[TASK on r2SCAN geometries] 4H-SiC (P63mc) with Sn on 0.781% of the C sites (3.8×10²⁰ cm⁻³), periodic array of neutral dopants, site beside 4 Si (hexagonal), at the undoped r2SCAN lattice, site symmetry 3m, no spin-orbit coupling (remark: not checked against measurements; another form is close in energy, and other methods may prefer it): calculated mean energy of the Sn p level in the gap (above the valence band edge) = 0.79 eV, calculated bottom of the Sn p level in the gap (above the valence band edge) = 0.58 eV, calculated top of the Sn p level in the gap (above the valence band edge) = 1.12 eV, occupied fraction of the Sn p-like level inside the energy gap = 100 %, share on Sn of the Sn p level in the gap = 33 %